{"compound": "half-Heusler TiPtSn", "method": "DFT-r2SCAN", "C11 [GPa]": 220, "C12 [GPa]": 117, "C44 [GPa]": 72.4}
{"compound": "Cs₂SrCdSb₂", "space_group": "Pmc2₁", "method": "r2SCAN+rVV10", "C11 [GPa]": 49.4, "C12 [GPa]": 18.1, "C13 [GPa]": 15.4, "C22 [GPa]": 38.8, "C23 [GPa]": 10.5, "C33 [GPa]": 37.9}